{"compound": "ordered Si0.5Ge0.25Sn0.25", "space_group": "R3m", "system": "under +3% shear between [11-20] and [0001]", "method": "GFN1-xTB (tight binding)", "E(ε) − E(0) [meV atom⁻¹]": 1.804, "tangential stress [GPa]": 0.763}
{"compound": "PtS", "space_group": "P42/mmc", "system": "+1% biaxial strain in the (001) plane", "method": "GGA-PBEsol", "E(ε) − E(0) [meV atom⁻¹]": 1.736, "mean in-plane stress σ∥ (positive = tensile) [GPa]": 1.575}
{"compound": "ordered Sc0.6In0.4N", "space_group": "R-3m", "system": "ε_biax = -1.5% in the (0001) plane", "method": "GGA-PBE", "E(ε) − E(0) [meV atom⁻¹]": 7.512, "mean in-plane stress σ∥ (positive = tensile) [GPa]": -6.784}
{"compound": "ordered KCl0.5Br0.5", "space_group": "R-3m", "system": "uniaxial strain ε = +1.5% along [11-20]", "method": "vdW-DF-cx", "E(ε) − E(0) [meV atom⁻¹]": 0.387, "stress along the uniaxial loading direction (positive for tension) [GPa]": 0.243}